Computed values

According to optB88-vdW//rev-vdW-DF2, NH2 adsorbed on the (10-15) face of ruthenium with an existing adlayer of 1.8 EtCp/nm² (supercell area of 1.69 nm²) (remark: the same calculation in rev-vdW-DF2 missed its lab check on clean surfaces) has a formation energy with NH3(g) and H2(g) as reference states of -1.11 eV.